crystal & system & functional & density of states N(E) averaged over approximately E_F ± 0.4 eV [states/eV per atom] & spin polarization P close to the Fermi level [%] & highest spin moment of any atom [μB] \\
\hline
NiAs-type chromium monotelluride(11-20) surface & 4.0 Å thick film & LDA & 0.884 & 37.41 & 3.813 \\